First-principles data

| compound | symmetry | system | method | result | lab value |
|---|---|---|---|---|---|
| MnCoPtSi | F-43m, No. 216 | - | DFT-r2SCAN | enthalpy of formation -0.5 eV atom⁻¹ | - |
| Na4B2O5 | Cmcm, No. 63 | - | DFT-r2SCAN | volumetric mass density 2.42 g cm⁻³; crystal binding energy relative to isolated atoms 5.03 eV atom⁻¹ | - |
| RbSrAlF6 | I-4, No. 82 | - | DFT-HSE06 | enthalpy of formation -3.6 eV atom⁻¹ | - |
| Ti6PdCu2 | I4/mmm, No. 139 | - | DFT-r2SCAN | atomic volume 15 Å³/atom | - |
| HfFeSb | Pnma, No. 62 | - | DFT-PBE | enthalpy of formation -0.3 eV atom⁻¹ | - |
| Ca4Rh3Ir3Al2 | P-6m2, No. 187 | - | DFT-r2SCAN | enthalpy of formation -0.6 eV atom⁻¹ | - |
| Ba3Fe2RhO9 | R-3m, No. 166 | - | r2SCANh | enthalpy of formation -2.1 eV atom⁻¹ | - |
| alumotantite (AlTaO4) | - | - | DFT-r2SCAN | volumetric mass density 7.52 g cm⁻³; E_compound − E_competing phases -27 meV per atom; crystal binding energy relative to isolated atoms 7.03 eV atom⁻¹ | density = 7.47 g/cm³ (alumotantite) |
| CaY3H5 | P4/nmm, No. 129 | ISPIN = 1 | DFT-PBE | atomic volume 16 Å³/atom | - |
| CsMnF4 | P4/mbm | - | r2SCAN+U | volumetric mass density 4.29 g cm⁻³ | - |
| CsCu3O2 | P-3m1, No. 164 | - | DFT-r2SCAN | net magnetic moment μ 0.0 Bohr magnetons per atom | - |
| NaNb6O15F | Amm2, No. 38 | - | DFT-HSE06 | net magnetic moment μ 0.0 Bohr magnetons per atom | - |